Compound & Space group & Functional & Result \\
\hline
C16H17NO & P2_1 & r2SCAN+rVV10 & hole mass (along b) 2.3 m_e; hole mass (at 7° from [10−1]) 5.0 m_e; hole mass (along [101]) 13 m_e \\
Cs2CoPdO4 & C2/m & r2SCAN+U+rVV10 & hole mass (normal to the bc plane) 1.2 m_e \\
YbWN3 & C2/c & r2SCAN meta-GGA & hole mass (at 3° from the normal to the ab plane) 1.3 m_e; hole mass (at 3° from a) 3.0 m_e; hole mass (along b) 4.2 m_e \\
BaTb2NiO5 & Immm & r2SCAN+U & hole mass (along a) 0.72 m_e; hole mass (along c) 3.2 m_e; hole mass (along b) 8.1 m_e \\
Tl3ICl2 & Immm & r2SCAN+rVV10 & hole mass (along b) 0.19 m_e; hole mass (along a) 0.96 m_e; hole mass (along c) 1.2 m_e \\
AgCNH2S2 & I-42d & r2SCAN meta-GGA & hole mass (in the ab plane) 2.9 m_e; hole mass (along c) 2.7 m_e \\
Gd2H4Te & R-3m & r2SCAN meta-GGA & hole mass (in the ab plane) 0.45 m_e; hole mass (along c) 0.94 m_e \\
potassium hydrogen selenite (KHSeO3) & P-1 & r2SCAN meta-GGA & hole mass (at 6° from [011]) 2.1 m_e; hole mass (at 6° from [01−1]) 4.2 m_e; hole mass (at 5° from the normal to the bc plane) 26 m_e \\
TlCdAlF6 & Imma & r2SCAN meta-GGA & hole mass (along b) 3.3 m_e; hole mass (along a) 12 m_e; hole mass (along c) 14 m_e \\
KTlCdBr6 & P312 & r2SCAN+rVV10 & hole mass (in the ab plane) 3.0 m_e; hole mass (along c) 18 m_e \\
Cs2PbBr2Cl4 & I4/mmm & r2SCAN+rVV10 & hole mass (in the ab plane) 2.6 m_e; hole mass (along c) 1.2 m_e \\
Am5As2O10Cl & C2/m & r2SCAN meta-GGA & hole mass (along b) 8.2 m_e \\
C8H16LiNO & P-1 & r2SCAN+rVV10 & hole mass (at 3° from the normal to the bc plane) 2.5 m_e; hole mass (at 11° from [011]) 8.1 m_e; hole mass (at 15° from [01−1]) 46 m_e \\
K3PaS8 & I-42m & r2SCAN+rVV10 & hole mass (in the ab plane) 1.6 m_e; hole mass (along c) 1.2 m_e \\
C5H7N9 & Pc & r2SCAN+rVV10 & hole mass (along b) 6.8 m_e; hole mass (at 4° from c) 9.2 m_e; hole mass (at 4° from the normal to the bc plane) 48 m_e \\
SrCrAsO6 & P312 & r2SCAN+U & hole mass (in the ab plane) 2.0 m_e; hole mass (along c) 2.8 m_e \\
ordered K0.75Na0.25Br & Cmmm & r2SCAN+rVV10 & hole mass (along c) 3.0 m_e; hole mass (along a) 3.0 m_e; hole mass (along b) 3.1 m_e \\
La4Hf3O12 & P-1 & r2SCAN meta-GGA & hole mass (at 9° from [1−10]) 1.8 m_e; hole mass (at 8° from [110]) 29 m_e \\
KOsTeO6 & P312 & r2SCAN meta-GGA & hole mass (in the ab plane) 3.1 m_e \\
Li4TiTe3O12 & P2 & r2SCAN meta-GGA & hole mass (at 4° from [101]) 2.9 m_e; hole mass (along b) 3.0 m_e; hole mass (at 2° from [10−1]) 9.0 m_e \\
C16H26Cu2N4O12 & P-1 & r2SCAN+rVV10 & hole mass (at 4° from [101]) 34 m_e \\
RbSe2IO8 & C2/m & r2SCAN meta-GGA & hole mass (along b) 3.6 m_e; hole mass (at 4° from a) 5.4 m_e \\
CmZnSbO & P4/nmm & r2SCAN meta-GGA & hole mass (in the ab plane) 0.22 m_e; hole mass (along c) 1.8 m_e \\
NbVCl6 & P-31m & r2SCAN+U+rVV10 & hole mass (in the ab plane) 16 m_e; hole mass (along c) 0.54 m_e \\